First-principles data

Zn + La system (two neutral atoms in free space), lowest electronic state found, head-on collision, by centre-of-mass energy | scalar-relativistic CCSD(T) (remark: not checked against measurements; less sure, as one determinant describes the pair poorly) | r_min(E = 1 eV) 2.336 Å | r_min(E = 3 eV) 2.081 Å
the Σ39 (752)[-111] symmetric tilt grain boundary in fcc Cu | DFT (PBEsol) (remark: the same calculation in r2SCAN missed its lab check) | interfacial energy of the grain boundary 1.006 J m-2